We ran DFT-r2SCAN on the (0 0 1) surface plane of Ta4FeP [P4/mcc] (terminated by a half-occupied layer of FeP, with 4 Ta beneath) and found that its outer atoms move out from slab middle (P) is -0.10 Å and its outer atoms move out from slab middle (Fe) is 0.10 Å.
We ran r2SCAN+rVV10 on the (10-10) surface plane of wurtzite HgSe (HgSe-terminated, with HgSe beneath) and found that its outer atoms move out from slab middle (Hg) is -0.67 Å and its outer atoms move out from slab middle (Se) is 0.25 Å.
When the (11-20) surface of La3AgGeS7 [P63] (ending in half a plane of Ag2Ge2S2 over S) is calculated with DFT-r2SCAN, the outer atoms move out from slab middle (Ag) is -0.13 Å, the outer atoms move out from slab middle (S) is -0.42 Å and the outer atoms move out from slab middle (Ge) is -1.02 Å.
We ran r2SCAN+rVV10 on the (0 1 0) surface plane of Ba3GaSb3 [Pnma] (terminated by 2 Ba, with 2 Sb beneath) and found that its outer atoms move out from slab middle (Ba) is -0.09 Å.
We ran DFT-r2SCAN on the (1 0 3) surface plane of Ni4Ir3 [I4/mmm] (Ni-terminated, with Ni and Ir beneath) and found that its outer atoms move out from slab middle (Ni) is -0.26 Å.
When the (0 0 1) surface plane of Ba(NO3)Cl [Pnma] (O-terminated, with N beneath) is calculated with DFT-r2SCAN, the outer atoms move out from slab middle (O) is 0.25 Å.
When the (01-1) surface of gamma-CuMoO4 [P-1] (ending in 3 O over 3 Mo) is calculated with DFT-r2SCAN, the outer atoms move out from slab middle (O) is 0.03 Å.
We ran DFT-r2SCAN on the (1 0 0) surface plane of tetragonal Y2Ge2O7 (terminated by O (out of YGeO2), with a half-occupied layer of O, a half-occupied layer of O, YGeO (out of YGeO2) and Y beneath) and found that its outer atoms move out from slab middle (O) is 0.07 Å.
When the (1 0 1) surface plane of cristobalite-like GeSe2 [I-42d] (terminated by a half-occupied layer of Se, with Se and Ge beneath) is calculated with r2SCAN+rVV10, the outer atoms move out from slab middle (Se) is 0.07 Å.
When the (110) surface of BaIn [Cmcm] (ending in Ba over In, Ba and In) is calculated with DFT-r2SCAN, the outer atoms move out from slab middle (Ba) is 0.03 Å.
We ran DFT-r2SCAN on the (0 0 1) surface plane of ZrVP [Pnma] (Zr-terminated, with P beneath) and found that its outer atoms move out from slab middle (Zr) is -0.09 Å.
When the (1 0 0) surface plane of ZnFeF4 [Cmmm] (F-terminated, with ZnFeF2 beneath) is calculated with r2SCAN+U, the outer atoms move out from slab middle (F) is -0.05 Å.
When the (1 0 -1) surface plane of alpha-SnF2 (F-terminated, with Sn beneath) is calculated with DFT-r2SCAN, the outer atoms move out from slab middle (F) is -0.81 Å.
We ran DFT-r2SCAN on the (1 1 1) surface plane of Ba2IrPtZn6 [Fm-3m] (terminated by a half-occupied layer of Pt, with BaZn3 beneath) and found that its outer atoms move out from slab middle (Pt) is -0.61 Å.
We ran r2SCAN+U on the (10-14) surface plane of calcite-type CrBO3 (O-terminated, with CrBO beneath) and found that its outer atoms move out from slab middle (O) is -0.04 Å.
We ran r2SCAN+rVV10 on the (1 -1 1) surface plane of C20H24N2O14Rb2 [P-1] (terminated by H (out of HO2), with O (out of HO), a half-occupied layer of H, HO, H (out of HO), 2 O (out of HO2) and H beneath) and found that its outer atoms move out from slab middle (H) is 0.21 Å.
We ran r2SCAN+rVV10 on the (0 1 0) surface plane of CsDyZnSe3 [Cmcm] (Cs-terminated, with 2 Se beneath) and found that its outer atoms move out from slab middle (Cs) is -0.34 Å.
When the (1 0 0) surface plane of InF [P4/nmm] (terminated by a half-occupied layer of InF, with InF beneath) is calculated with r2SCAN+rVV10, the outer atoms move out from slab middle (F) is -0.01 Å and the outer atoms move out from slab middle (In) is 0.10 Å.
When the (0001) surface plane of C14 TiMn2 (terminated by a half-occupied layer of Mn, with Ti beneath) is calculated with DFT-r2SCAN, the outer atoms move out from slab middle (Mn) is 0.05 Å.
When the (10-11) surface of BaSi2 [P6/mmm] (ending in Si over Ba) is calculated with DFT-r2SCAN, the outer atoms move out from slab middle (Si) is -0.08 Å.
When the (001) surface of ZnAs2 [P21/c] (ending in ZnAs over ZnAs and 2 As) is calculated with DFT-r2SCAN, the outer atoms move out from slab middle (As) is -0.41 Å and the outer atoms move out from slab middle (Zn) is -0.94 Å.
When the (1 1 2) surface plane of La2Pd3AlSi4 [P-4m2] (Pd-terminated, with Si beneath) is calculated with DFT-r2SCAN, the outer atoms move out from slab middle (Pd) is -0.33 Å.
When the (10-10) surface plane of La3CuSnSe7 [P63] (Se-terminated, with Se and La beneath) is calculated with r2SCAN+rVV10, the outer atoms move out from slab middle (Se) is -0.08 Å.
We ran DFT-r2SCAN on the (1 0 1) surface plane of weberite-type La3TaO7 [Cmcm] (terminated by a half-occupied layer of O, with O and O beneath) and found that its outer atoms move out from slab middle (O) is -0.44 Å.
When the (001) surface of CaYCuSe3 [Cmcm] (ending in half a plane of CaCuSe over Se) is calculated with DFT-r2SCAN, the outer atoms move out from slab middle (Ca) is -0.84 Å, the outer atoms move out from slab middle (Se) is 0.10 Å and the outer atoms move out from slab middle (Cu) is -0.31 Å.
When the (0 1 0) surface plane of andalusite (Al2SiO5) (terminated by AlO2 (out of AlO4), with a half-occupied layer of Si, 2 O (out of AlO4) and O beneath) is calculated with DFT-r2SCAN, the outer atoms move out from slab middle (Al) is -0.41 Å and the outer atoms move out from slab middle (O) is 0.10 Å.
We ran DFT-r2SCAN on the (1 1 0) surface plane of Sr3Al2P4 [C2/c] (Sr-terminated, with P beneath) and found that its outer atoms move out from slab middle (Sr) is -0.17 Å.
When the (11-22) surface plane of Ti6O [P-31c] (terminated by 3 Ti, with O beneath) is calculated with DFT-r2SCAN, the outer atoms move out from slab middle (Ti) is -0.09 Å.
When the (1 0 1) surface plane of reidite (ZrSiO4) [I41/a] (O-terminated, with Si, O, O and ZrO beneath) is calculated with DFT-r2SCAN, the outer atoms move out from slab middle (O) is 0.01 Å.
We ran DFT-r2SCAN on the (10-10) surface of SrGa12O19 [P63/mmc] (ending in Sr (out of SrGa6O2) over O, half a plane of O, Ga6O2 (out of SrGa6O2) and 2 O) and found that its outer atoms move out from slab middle (Sr) is -0.17 Å.
We ran DFT-r2SCAN on the (1 1 0) surface plane of CoGa4 [Im-3m] (terminated by a half-occupied layer of Ga, with CoGa2 beneath) and found that its outer atoms move out from slab middle (Ga) is -0.77 Å.
When the (0001) surface plane of ScSb3Te6 [R-3m] (Te-terminated, with 3 Te beneath) is calculated with r2SCAN+rVV10, the outer atoms move out from slab middle (Te) is 0.00 Å.